Calculated properties

r²SCAN+rVV10 gives the (110) face of Sr2CoO3 (Immm, #71) a surface energy of 1.01 J/m².